Formula	Space group	System	Theory	Result
SrSnP	#129	neutral P monovacancy (V_P), 24 atoms/cell	r2SCAN meta-GGA	density of states N(E) averaged over approximately E_F ± 0.4 eV 0.237 states/eV per atom
Cd2SeTe	#160	(11-20) slab, 6.7 Å slab	GGA-PBEsol	ionization potential (IP) 5.42 eV
Be4TeSe3	#215	-	PET-MAD-S 1.6 (machine-learned potential)	ΔE_mix vs. F-43m BeTe and F-43m BeSe 32.09 meV atom⁻¹
CdTeMoO6	#113	two-dimensional structure, 1 ML	PBE+D3(BJ)	ionization potential (IP) 8.07 eV
AlGa3O6	#8	-	GGA-PBE	volumetric mass density 5.162 g/cm3; mean distance to the closest neighbouring atom 1.852 Å; mean Al–neighbor distance (4 nearest neighbors) 1.803 Å
NbAsP	#12	-	PET-OMat-S+D3(BJ) (machine-learned potential)	ΔH_f -0.60 eV atom⁻¹
Ba3EuO4	#221	-	HSE06 hybrid DFT	magnetic moment 0.88 μB/atom
YSc2GaAlN5	Cm	-	PET-MAD-S 1.6 (machine-learned potential)	ΔH_f -1.51 eV atom⁻¹